Simulation summary

HSE06 with spin–orbit coupling predicts that CB electrons in orthorhombic SSn (space group Cmcm) has a Seebeck coefficient at 600 K (doping 1e+18 per cm³) of -546 μV/K, a Seebeck coefficient at 600 K (doping 1e+19 per cm³) of -349 μV/K, a Seebeck coefficient at 600 K (doping 1e+20 per cm³) of -165 μV/K and a Seebeck coefficient at 600 K (doping 1e+21 per cm³) of -62 μV/K.

r2SCAN with spin–orbit coupling predicts that holes in orthorhombic GeLi2O4Zn (space group Pmn21) has a Seebeck coefficient at 600 K (doping 1e+18 per cm³) of 852 μV/K, a Seebeck coefficient at 600 K (doping 1e+19 per cm³) of 653 μV/K, a Seebeck coefficient at 600 K (doping 1e+20 per cm³) of 455 μV/K and a Seebeck coefficient at 600 K (doping 1e+21 per cm³) of 260 μV/K.